DFT results

Ga2O3 (amorphous), O atom (neighbours Ga at 1.84 Å (which has 4 O), Ga at 1.84 Å (4 O), Ga at 2.00 Å (5 O)), no defects, quench #4, broadening = 1 eV, energy calibrated to expt. ZnO peak
functional: r2SCAN with a full core hole
remark: such values missed their lab check; a learned potential made the glass
onset of the O K-edge absorption (where the cross-section reaches 0.25 Mb): 532.81 eV
centroid of the O K-edge absorption (over 528 to 548 eV): 538.91 eV
peak energy of the O K-edge absorption (1st of 2 peaks): 534.4 eV
peak energy of the O K-edge absorption (2nd of 2 peaks): 539.4 eV